| formula | space group | functional | mean Bader charge (Na) [e] | mean Bader charge (Ti) [e] | mean Bader charge (Si) [e] | mean Bader charge (S) [e] |
|---|---|---|---|---|---|---|
| Na2TiSiS5 | No. 36 | DFT (r2SCAN) | 0.87 | 1.83 | 2.65 | -1.25 |